rev-vdW-DF2 run on Ag2SnSi (Pmn21, #31) finished: formation energy = 0.25 eV/atom